Simulation summary

(101) Na2TiGeO5 surface (P4/nmm, tetragonal), terminated by a half-occupied layer of Na, with 2 O beneath, from the bulk band edges
functional: DFT (r2SCAN)
ionization potential: 5.83 eV

BaSr2Y6O12 (P-6), (11-20) surface, ending in half a plane of BaSr2 over 2 O and O, from the bulk band edges
functional: hybrid DFT (HSE06)
ionization potential: 4.44 eV

(001) La5O2NS4 surface (C2/m, monoclinic), terminated by a half-occupied layer of S, with LaS beneath, from the bulk band edges
functional: hybrid DFT (HSE06)
ionization potential: 5.59 eV

NiMoO4 (Cmcm), (010) surface, ending in 2 O over Mo, from the bulk band edges
functional: r2SCAN+U
ionization potential: 9.18 eV

(110) Ba3Zn5In2O11 surface (F-43m, cubic), terminated by ZnO2 (out of Zn3InO6), with 2 Ba, O, Zn2InO4 (out of Zn3InO6) and Ba2Zn4In2O8 beneath, from the bulk band edges
functional: hybrid DFT (HSE06)
ionization potential: 6.10 eV

(100) LaCrS3 surface (Pnma, orthorhombic), S-terminated, with La beneath, from the bulk band edges
functional: DFT (r2SCAN)
ionization potential: 5.44 eV

(001) Ti2Pt2AlSb surface (I-42d, tetragonal), terminated by 2 Pt, with Ti2AlSb beneath, from the bulk band edges
functional: hybrid DFT (HSE06)
ionization potential: 5.27 eV

(111) La2MgO4 surface (Cmce, orthorhombic), O-terminated, with O and La beneath, from the bulk band edges
functional: DFT (r2SCAN)
ionization potential: 4.67 eV